compound  symmetry  system  measured  theory  calculated minimum direct energy gap [eV]
tetragonal ordered Hf0.5Zr0.5O2  P-4m2, tetragonal  -3% uniaxial strain along [001]  -  HSE06@PBE  6.040
4H-carborundum  -  -  SiC (3C, F-43m): smallest direct gap 6.0 eV (298 K)  GW (G0W0 from PBEsol)  4.282
tetragonal dilead silicate  I4/mmm, tetragonal  -  -  HSE06@PBE  3.281
triclinic Al2Ga4P3As3  P1, triclinic  -3% uniaxial strain along [010]  -  HSEsol  2.114